First-principles data

spinel Sn3N4 (Fd-3m), at 3 GPa by GLLB-SC → m<sub>e</sub>* 0.13 m0
rhombohedral Be<sub>3</sub>Cd<sub>2</sub>Zn<sub>2</sub>Te<sub>7</sub> (R3m, No. 160) by PBEsol → m<sub>e</sub>* 0.13 m0
cubic CsPbBr3 (Pm-3m) by PBE → m<sub>e</sub>* 0.23 m0
monoclinic Ti<sub>3</sub>VO<sub>8</sub> (Cm, No. 8) by r²SCAN (remark: doubtful) → m<sub>e</sub>* 5.17 m0
MgHf2O5 (Cmcm) by PBEsol → m<sub>e</sub>* 0.48 m0
hexagonal NaInGeS<sub>4</sub> (P6<sub>3</sub>, No. 173), at p = 8 GPa by PBE → m<sub>e</sub>* 0.17 m0
tetragonal Ge<sub>2</sub>ZnO<sub>3</sub> (P4mm, No. 99), fixed Sn<sub>2</sub>ZnO<sub>3</sub> cell by LDA → m<sub>e</sub>* 0.68 m0
monoclinic WMoS<sub>2</sub>Se<sub>2</sub> (Cm, No. 8), ε_[001] = +2.4%, uniaxial by rVV10 (remark: doubtful) → m<sub>e</sub>* 0.63 m0
rhombohedral ordered InTe<sub>0.5</sub>Se<sub>0.5</sub> (R3m, No. 160) by mBJ → m<sub>e</sub>* 0.12 m0
tetragonal Ga<sub>2</sub>NP (P-4m2, No. 115) by PBE → m<sub>e</sub>* 0.08 m0
monoclinic HfPtS<sub>4</sub> (P2/m, No. 10), ε_[001] = -3%, uniaxial by revTPSS → m<sub>e</sub>* 0.43 m0
Sb2GeO5 (Imm2) by PBE+D3(BJ) (remark: doubtful: the gap is so narrow that the bands may be inverted) → m<sub>e</sub>* 0.52 m0